r²SCAN+rVV10 run on α-cristobalite SiO2(101) slab bearing 4.9 single silanols (≡Si-OH) per square nanometer of surface, band of the symmetric Ru-C stretch of CH bonded to two C and Ru (one mode per cell) at the reacting site after the step O-H* + RuCp2 → O-Ru(C5H5)* + CpH, cell area 1.6 nm² (remark: not checked against measurements; the product may have lower forms; less sure, as it couples to atoms that were held) finished: out-of-plane IR intensity per cell = 9.6 km/mol
PBEsol run on pristine Mo(110), band of the up-and-down vibration of H bonded to three Mo (mixed with the in-plane vibration of H bonded to three Mo; one mode per cell) at the reacting site before the step Cl* + H* → HCl (earlier: HCl dissociates at a bond to H), cell area 1.1 nm² (remark: not checked against measurements) finished: out-of-plane IR intensity per cell = 0.2 km/mol
rev-vdW-DF2 run on hydroxylated (-111)-oriented monoclinic HfO2 surface with 2.3 × 10¹⁴ terminal and 2.3 × 10¹⁴ bridging OH per cm², band of the Hf-O stretch of OH bonded to Hf (mixed with the torsion of OH bonded to Hf; 2 modes per cell) at the reacting site before the step O-H* + HfI4 → O-HfI3* + HI, cell area 1.3 nm² (remark: not checked against measurements; less sure, as it couples to atoms that were held) finished: out-of-plane IR intensity per cell = 61 km/mol
r²SCAN+rVV10 run on β-Si3N4(0001) with 6.0 NH2 and 6.0 NH per nm², band of the N-H stretch of weakly hydrogen-bonded NH bonded to two Si (mixed with the antisymmetric N-H stretch of NH2 bonded to Hf and Si; one mode per cell) at the reacting site after the step N-H* + Hf(NEtMe)4 → N-Hf(NEtMe)3* + HNEtMe, 1.5 nm² cell (remark: not checked against measurements; the product may have lower forms) finished: out-of-plane IR intensity per cell = 2.1 km/mol
r²SCAN+rVV10 run on hydroxylated (0001) surface of α-Al2O3 at a bridging OH coverage of 15.3 nm⁻², band of the O-H stretch of weakly hydrogen-bonded OH bonded to two Al and Hf (2 modes per cell) at the reacting site after the step O-H* + O-HfCl3* → (O)2HfCl2* + HCl (earlier: HfCl4 binds at O-H and loses Cl as HCl), cell area 1.4 nm² (remark: not checked against measurements; the product may have lower forms) finished: out-of-plane IR intensity per cell = 45 km/mol
r²SCAN+rVV10 run on H-terminated Si(100)-(2×1) (one H per dimer atom), band of the symmetric Si-C stretch of CH3 bonded to Si (one mode per cell) at the reacting site after the step Si-H* + SiMe3(NMe2) → Si-SiMe3* + HNMe2, cell area 1.2 nm² (remark: not checked against measurements; this method's intensities are noisy on Si and Ge, and weak ones by twofold or more; the product may have lower forms) finished: out-of-plane IR intensity per cell = 6.1 km/mol
r²SCAN+rVV10 run on bare Ru(0001), band of the rock of CH3 bonded to N (mixed with the antisymmetric N-C stretch of CH3 bonded to N; the 3rd highest in wavenumber of 4 such; 2 modes per cell) at the reacting site after the step Hf(NMe2)4 → Hf(NMe2)3* + NMe2*, 1.0 nm² cell (remark: not checked against measurements; the product may have lower forms) finished: out-of-plane IR intensity per cell = 0.0 km/mol
PBEsol run on H/Ge(001)-(2×1), band of the twist of GeH2 bonded to two Ge (mixed with the wag of GeH2 bonded to two Ge; 2 modes per cell) at the reacting site before the step H* + H* → H2(g) (with both atoms from the first of two neighbouring top atoms that aren't dimerised (GeH-H and GeH-H); each site atom also has an outer H), cell area 2.6 nm² (remark: not checked against measurements; rough, from few k-points) finished: IR band intensity per simulation cell (sum over both field directions parallel to the surface) = 530 km/mol
PBEsol run on hydroxylated wurtzite ZnO(0001), with 5.6 bridging OH per nm², band of the antisymmetric deformation of CH3 bonded to Si (6 modes per cell) at the reacting site after the step O-H* + SiMe3(NMe2) → O-SiMe3* + HNMe2, 1.1 nm² cell (remark: not checked against measurements; the slab has an unscreened polarization field; the product may have lower forms) finished: out-of-plane IR intensity per cell = 6.2 km/mol
PBEsol run on Si0.25Ge0.75(001)(2×1) with chemisorbed H on all spectator sites, band of the antisymmetric deformation of SiH3 bonded to Si (4 modes per cell) at the reacting site after the step Si2H6(g) → SiH3* + SiH3* (at the two atoms of one dimer (bare Si and bare Si)), cell area 2.5 nm² (remark: not checked against measurements; the product may have lower forms; rough, from few k-points) finished: IR band intensity per simulation cell (sum over both field directions parallel to the surface) = 260 km/mol
PBEsol run on clean AlN(10-10), band of the N-N stretch of NH bonded to Al and N (mixed with the skeletal bend at Al bonded to four N; one mode per cell) at the reacting site after the step N2H4(g) → N2H3* + H* (at two bonded surface atoms (bare Al and bare N)), cell area 1.2 nm² (remark: not checked against measurements; the product may have lower forms) finished: out-of-plane IR intensity per cell = 13 km/mol
PBEsol run on hydroxylated MgO(111), with 13.1 bridging OH per nm², band of the O-H stretch of weakly hydrogen-bonded OH bonded to three Mg (3 modes per cell) at the reacting site after the step O-H* + HfCl4 → O-HfCl3* + HCl, 0.9 nm² cell (remark: not checked against measurements; the product may have lower forms; rough, from few k-points) finished: IR band intensity per simulation cell (sum over both field directions parallel to the surface) = 840 km/mol